PBEsol ΔSCF on r2SCAN+rVV10 geometries run on bare amorphous InGaZnO₄ substrate, surface Zn atom (bonded to 3 O, and to O of the adsorbate; 2.7 Å below the adsorbate-free surface's top heavy atom) beside intact adsorbed H2O2, coverage 0.86 per nm² (remark: its lab check passed, but had no case like this; one small patch, and a learned potential made the glass; its calibration, in a metal, may not carry over; at best metastable, as a reacted form is lower) finished: Zn 2p3/2 binding energy (referenced to the vacuum level of the adsorbate-free surface, calibrated to one measured line) = 1027.14 eV
HSE06 run on vacant O site in amorphous In–Zn oxide (In:Zn = 2:1), 168-atom sample no. 1 (remark: a learned potential made the glass; not checked against measurements) finished: percolation barrier for migration, referenced to the deepest site, charge +2 = 0.90 eV
PBEsol run on In at the Cu(111)/Ta-terminated rock-salt TaN(111) coincidence interface, one solute atom per 0.72 nm², matched at 13:9 surface cells, rotated by 13.9°, TaN strained by -2.3% and -2.3% (remark: the same calculation in r2SCAN missed its lab check; an idealized interface, with no sites tried inside the TaN; the partner has distorted; the conductor would break within itself first) finished: effect of solute on work of separation, per solute atom, Rice-Wang (positive = cohesion-enhancing, negative = embrittling), Cu-side fracture surface carrying the solute = -0.90 eV
r2SCAN run on Σ51 (551)[1-10] symmetric tilt grain boundary in CsCl-type RhAl finished: largest cavity radius, center to nearest nucleus = 2.20 angstrom
rev-vdW-DF2 run on CH3NH adsorbed on Al/Sc-terminated Al3Sc(111) (remark: this method missed its lab check) finished: ΔEf (vs. CH₄(g), NH₃(g), H₂(g)) = -0.01 eV
r2SCAN+rVV10 run on Ti(NMe2)4 adsorbed on Si(100)-(2×1), with one H on each dimer atom, coverage 0.85 per nm², intact finished: Bader net charge on the adsorbed molecule or its fragments = 0.01 e, vacuum level shift upon adsorption = -0.23 eV
optB88-vdW//rev-vdW-DF2 run on H* + Ru(C₂H₅)F₄* → C₂H₆* + RuF₄* on Al-terminated RuAl(100) (remark: this method puts whole depositions too far uphill) finished: reaction energy at infinite separation of the adsorbed species = -0.20 eV
transition-state theory on r2SCAN+rVV10 run on clean C54-TiSi₂(001), reaction MoO2Cl2 → MoO2Cl* + Cl* at a full inhibitor layer of acetic acid (bound by AcOH → C2H3O2* + H*; 3.2 per nm²), less one molecule per cell,, 1.57 nm² cell, gas at 10 Pa (remark: not checked against measurements; the product can fall back, so it assumes a further step that takes 1 s; the slab has a lower form; with estimated vibrations) finished: log10(net TOF / s⁻¹) at 250 °C, without competing reactions = 3.9, log10(net TOF / s⁻¹) at 400 °C, without competing reactions = 3.2, log10(net TOF / s⁻¹) at 550 °C, without competing reactions = 2.6
PBE0-D3(BJ)/SMD//B3LYP-D4 run on the aqueous cleavage of the Al-N bond of [Al(OH)3-NH2]⁻ (a cluster model of AlN in an alkali) by HF, 3 further explicit waters, etchant at 1 mol/L, a path on which the metal first binds the new group (remark: this method missed its lab check; the metal has fewer neighbors than in many solids, so may react far more easily than its film; the metal may hold too few waters; ωB97M-V's barriers on metals are below measured ones) finished: Gibbs free energy barrier at 25 °C (largest rise from the reactants or any preceding minimum) = 11.0 kJ mol⁻¹, lg(k/s⁻¹) per bond from Eyring theory at 25 °C and c(etchant) = 1 mol/L = 10.9
rev-vdW-DF2 run on Mo(cyclo[CCHCHCHCHCH])(C₆H₆)* dissociation on Si-terminated Mo₃Si(110) (forming Mo(C₆H₆)* + cyclo[CCHCHCHCHCH]*) (remark: this method puts whole depositions too far uphill) finished: reaction energy at infinite separation of the adsorbed species = -0.59 eV
ωB97M-V//ωB97X-D3(BJ) run on gas-phase dissociation InMe(CF3)⁺ → InMe + CF3⁺ (remark: not checked against measurements) finished: fragmentation energy at 0 K = 3.39 eV
HSE06 + Boltzmann transport with a constant mean free path run on Ca₆Cu₂Sn₇ in No. 12, r2SCAN structure, axes b < c < a (remark: not checked against measurements) finished: orbital magnetoresistance with the field perpendicular to the current (three-axis average, field × mean free path = 100 T nm) = 3.4 %, orbital magnetoresistance with the field perpendicular to the current (three-axis average, field × mean free path = 1000 T nm) = 80 %, orbital LMR at B × MFP = 100 T nm (mean of three axes) = 1.8 %, orbital LMR at B × MFP = 1000 T nm (mean of three axes) = 23 %
LAK run on YCo₂Si₂ in No. 139, r2SCAN structure finished: areal ballistic conductance for transport normal to the (001) plane = 0.592 ×10¹⁵ S/m², areal ballistic conductance for transport normal to the (100) plane = 0.398 ×10¹⁵ S/m², areal ballistic conductance for transport normal to the (110) plane = 0.381 ×10¹⁵ S/m², areal ballistic conductance for transport normal to the (101) plane = 0.433 ×10¹⁵ S/m², areal ballistic conductance for transport normal to the (111) plane = 0.407 ×10¹⁵ S/m²
LAK on r2SCAN geometries run on 3C-SiC (F-43m) with Ga on 6.25% of the Si sites (3.0×10²¹ cm⁻³), periodic array of neutral dopants, at the undoped r2SCAN lattice, no spin-orbit coupling (remark: the same calculation in HSE06 missed its lab check; the mass is rough, as the band is strongly mixed) finished: hole optical mass = 0.769 m0, unscreened plasma energy ħω_p = 2.33 eV
DD-RSH-CAM run on rhombohedral LaAlO₃, point defect Ru_Al finished: emission FWHM at room temperature for hole capture in charge state 0 = 0.70 eV
r2SCAN run on amorphous Ga₂O₃ containing an O_i defect, at a site where it rests at charge 0 as a peroxide ion, with O bonded to Ga at 1.88 Å, Ga at 2.08 Å, and O bonded to Ga at 1.88 Å, Ga at 2.01 Å (remark: a learned potential made the glass; not checked against measurements, and a related check on crystals missed; a single hole may be bound too weakly; one site in one model; a lower form of another sort isn't counted) finished: effective correlation energy U_eff = -0.60 eV
transition-state theory on r2SCAN+rVV10 run on a-SiO₂ (4.1 OH/nm²), reaction O-H* + Ta(NMe2)5 → O-Ta(NMe2)4* + HNMe2 (Ta(NMe2)5 = pentakis(dimethylamido)tantalum) at a full inhibitor layer of (dimethylamino)trimethylsilane (bound by SiMe3(NMe2) + H* → SiC3H9* + C2H7N; 2.8 per nm²), 1.45 nm² cell, gas at 10 Pa (remark: not checked against measurements; a higher saddle may lie on the way; one patch of a glass that a learned potential made; the slab has a lower form; with estimated vibrations) finished: Arrhenius activation energy of the reaction from the adsorbed state at 250 °C = 3.01 eV, log10 A (s⁻¹), reaction from the adsorbed state, 250 °C = 12.7, log10 of the rate constant from the adsorbed state in s⁻¹ at 250 °C = -16.3, log10 of the reaction probability at 250 °C = -33.4
B2GP-PLYP-D3(BJ)//ωB97X-D3(BJ) run on the gas-phase dissociative electron attachment e⁻ + WCl3(OH) → WCl2(OH)⁻ + Cl (remark: not checked against measurements; a ground state's spin is unsure) finished: thermochemical threshold at 0 K = 2.52 eV
B2GP-PLYP-D3(BJ)//ωB97X-D3(BJ) run on gas-phase dissociative ionization e⁻ + Mo(NtBu)2Cl2 → Mo(NtBu)2Cl + Cl⁺ + 2 e⁻ (remark: not checked against measurements; spin-contaminated) finished: thermochemical threshold at 0 K = 17.46 eV
r2SCAN run on P substituting for Si at the coincidence interface of C54 TiSi2(001) with Si-terminated 3C-SiC(111), one solute atom per 0.59 nm², matched at 3:7 surface cells, rotated by 10.7°, SiC strained by 1.6% and 1%, with a the shortest axis and c the longest (remark: this method missed its lab check; an idealized interface, with no sites tried inside the SiC; includes a transfer of charge that parted faces wouldn't have) finished: change in ideal work of separation per segregant atom, Rice-Wang thermodynamic model, segregant on the SiC fracture surface (negative if embrittling) = -0.61 eV, solute effect on work of separation, ΔW_sep per unit area, solute on the SiC cleavage surface = -0.17 J/m2
ωB97M-V//PBE0-D3(BJ) run on gas-phase reaction CrCp(CO)2(NO) → CrCp(CO)(NO) + CO (remark: this method missed its lab check; unsure, as CCSD(T) disagrees; spin-contaminated; a ground state's spin is unsure) finished: bond dissociation enthalpy at 298 K = 115.2 kJ mol⁻¹, reaction Gibbs free energy at 298 K and 1 bar = 63 kJ mol⁻¹, reaction Gibbs free energy at 500 K and 1 bar = 27 kJ mol⁻¹, reaction Gibbs free energy at 700 K and 1 bar = -9 kJ mol⁻¹
scalar-relativistic Hartree-Fock run on isolated system of one neutral oxygen atom and one neutral lanthanum atom, lowest electronic state found, spin-unrestricted (remark: the basis may hold a barely bound electron too tightly; unlike r2SCAN's) finished: number of excess majority-spin electrons at a distance of 0.35 Å = 3
scalar-relativistic r2SCAN run on an isolated pair of neutral Nb and Ta atoms, lowest electronic state found, head-on collision, by centre-of-mass energy (remark: not checked against measurements) finished: turning-point distance for a collision energy of 300 eV = 0.932 angstrom, turning-point distance for a collision energy of 1000 eV = 0.702 angstrom, turning-point distance for a collision energy of 3000 eV = 0.519 angstrom
RPBE//rev-vdW-DF2 run on reaction Rh(acac)(cod)* → Rh(cyclo[CH2CH2CHCHCH2CHCHCH])(acac)* + H* on Rh(111) precovered with 10.2 Si per nm², 1.57 nm² cell, acac: acetylacetonate, cod: 1,5-cyclooctadiene (remark: the barrier may be far too high, as the path may not begin at the reactant's lowest pose; the surface itself rearranges; only an estimate, as no saddle converged) finished: transition-state energy relative to the gas-phase reactant = 0.15 eV
ωB97M-V//ωB97X-D3(BJ) run on gas-phase ion-pair formation e⁻ + HfCl2(OtBu) → HfCl(OtBu)⁺ + Cl⁻ + e⁻ (remark: not checked against measurements) finished: thermochemical threshold at 0 K = 8.23 eV
r2SCAN run on In-Ga-O in the amorphous phase (In:Ga at. ratio 1:5), O atom (neighbours Ga at 1.86 Å (which has 3 O), In at 2.10 Å (6 O), In at 2.18 Å (5 O); 3.17 Å from the defect) at an O vacancy holding one H (charge 0; as H on metal; the missing O was bonded to 1 In and 2 Ga; nearest metals Ga at 1.8 Å, Ga at 2.0 Å, In at 2.1 Å, Ga at 3.6 Å and Ga at 3.6 Å) (remark: not checked against measurements; a learned potential made the glass; it may ionize in a larger cell; this form is never the stable one in HSE06) finished: ¹⁷O isotropic hyperfine coupling constant = -65.6 MHz, ¹⁷O hyperfine principal value (smallest in magnitude) = -50.8 MHz, ¹⁷O hyperfine principal value (intermediate in magnitude) = -51.6 MHz, largest-magnitude ¹⁷O A-tensor principal component = -94.2 MHz
ωB97M-V//ωB97X-D3(BJ) run on reaction AuO(g) → Au(g) + O(g) (remark: not checked against measurements; includes a large, rough spin-orbit shift) finished: bond dissociation energy at 0 K = 2.16 eV
HSE06 on r2SCAN geometries run on hexagonal ZnO (P63mc) with I substituting for 6.25% of the O atoms (2.6×10²¹ cm⁻³), periodic array of neutral dopants, at the undoped r2SCAN lattice, no spin-orbit coupling (remark: not checked against measurements) finished: number of free electrons per dopant atom = 1, calculated forbidden energy gap of the dopant-free host = 2.514 eV
r2SCAN run on the Σ13 (510)[001] symmetric tilt grain boundary in diamond-cubic Ge (remark: from thin grains and few k-points, so it can be tenths of an eV off; may depend on the cell's size) finished: calculated E_gap = 0.46 eV
DD-RSH-CAM run on 3C-SiC in F-43m, W on Si's site finished: luminescence band width at room temperature for capture of an electron by the defect with charge +2 = 0.46 eV
r2SCAN run on fcc Au(111) / bcc W(110) junction, listed from the bottom up, matched at 14:15 surface cells, strained by up to 1.3%, close-packed rows parallel (remark: an idealized interface) finished: interfacial separation between the underlying Au and the overlying W = 2.35 angstrom, shortest Au-W nearest-neighbor distance across the W-on-Au interface = 2.77 angstrom
HSE06 run on O-deficient site (V_O) with 2 F added, close to the a-HfO₂/a-In₂O₃ interface, 5.4 Å into the amorphous HfO2 from interface 1 (remark: one site in one model; a nearby site is lower; a lower state of another sort isn't counted; a lower structure may be missing; not checked against measurements) finished: BE (positive if bound) vs. 2 separate interstitial F 5.1 Å into a-HfO₂, EF set at the a-In₂O₃ VBM = 4.00 eV, energy gained by binding 2 separate interstitial F atoms from 5.1 Å into a-HfO₂ (positive if bound), EF at the middle of the a-In₂O₃ band gap = 4.00 eV, binding energy, positive = bound, referenced to 2 separate F interstitial atoms 5.1 Å into the amorphous HfO₂, at EF = EC(a-In₂O₃) = 4.00 eV